Fe [Im-3m] (in shear on (112) along [-1-11], other stresses relaxed) was studied in PBEsol, where its strain normal to the plane (at 19% shear strain) equals 3.3 %, its strain normal to the plane (at 21% shear strain) equals 3.6 % and its strain normal to the plane (at 24.5% shear strain) equals 4.0 %.